{"formula": "triclinic IrBi₂", "sg": "P-1", "xc": "r²SCAN+D4", "mass density [g cm⁻³]": 13.00, "energy above the convex hull of competing phases [meV per atom]": 48, "density of states at the Fermi energy [per eV per atom]": 0.16}
{"formula": "CrVO4-type indium orthophosphate", "measured": "density = 4.9 g/cm³", "xc": "DFT (r2SCAN)", "mass density [g cm⁻³]": 4.78, "energy above the convex hull of competing phases [meV per atom]": -60, "cohesive energy Ec [eV atom⁻¹]": 5.11}
{"formula": "tetragonal Fe₄Ni₅", "sg": "P4/mmm", "xc": "DFT (r2SCAN)", "mass density [g cm⁻³]": 8.57, "energy above the convex hull of competing phases [meV per atom]": 0, "cohesive energy Ec [eV atom⁻¹]": 4.77, "density of states at the Fermi energy [per eV per atom]": 0.50}
{"formula": "orthorhombic Sr₃TiO₅", "sg": "Pmmn", "xc": "DFT (r2SCAN)", "mass density [g cm⁻³]": 4.89, "cohesive energy Ec [eV atom⁻¹]": 5.89}
{"formula": "YPo3", "sg": "Cmcm", "xc": "rev-vdW-DF2", "mass density [g cm⁻³]": 8.89, "energy above the convex hull of competing phases [meV per atom]": -9, "density of states at the Fermi energy [per eV per atom]": 0.322}
{"formula": "GdFe4Ga8", "sg": "I4/mmm", "xc": "DFT (r2SCAN)", "mass density [g cm⁻³]": 8.03, "energy above the convex hull of competing phases [meV per atom]": 21, "cohesive energy Ec [eV atom⁻¹]": 3.73, "density of states at the Fermi energy [per eV per atom]": 0.53}
{"formula": "rhombohedral Hf₂Ti₂C₃", "sg": "R-3m", "xc": "DFT (r2SCAN)", "mass density [g cm⁻³]": 8.90, "energy above the convex hull of competing phases [meV per atom]": 77, "density of states at the Fermi energy [per eV per atom]": 0.49}
{"formula": "cubic Mg₃ZnTe₄", "sg": "P-43m", "xc": "DFT (r2SCAN)", "mass density [g cm⁻³]": 4.15, "energy above the convex hull of competing phases [meV per atom]": 15, "cohesive energy Ec [eV atom⁻¹]": 2.88}